formula & symmetry & method & cell volume per atom [A^3/atom] \\
\hline
Cu3PtTe2I3 & P-3m1 & r2SCAN+rVV10 & 26 \\